Within r2SCAN+U, PtNiBa<sub>2</sub>O<sub>6</sub> (P-3m1, No. 164) is found to have a volume of 14.3 Å³/atom.